First-principles data

Formula; Symmetry; System; Method; Near-Fermi-level density of states (DOS, window half-width ≈ 0.4 eV) [states/eV per atom]
Zr2AgSe4; I41/amd; Hf replacing Zr, 1 in 8; hybrid DFT (HSE06); 0.366
Ti2Rh; I4/mmm; Au substituting for Ti, 1 in 18; BLYP; 0.828